DFT results

Compound; Case; Theory; Largest F-Ge-F angle [degrees]
gaseous GeF3Br⁻; doublet, anion of: bromotrifluorogermane; ωB97X-D3(BJ); 100